DFT results

At the harmonic transition-state theory on optB88-vdW//rev-vdW-DF2 level, dissociation of adsorbed HCl into adsorbed Cl and H on Si-terminated IrSi(011) (lattice axes ordered b < a < c) precovered with 10.2 P per nm² (1.57 nm² cell) (remark: the same calculation in rev-vdW-DF2 missed its lab check on clean surfaces' barriers; the surface itself rearranges; the layer rearranges into a higher form than its reference, and a lower one may exist; an adsorbed state may be short-lived) shows a log10 of the site-normalized backward rate constant in s⁻¹ at unit coverages, 300 °C of 7.5.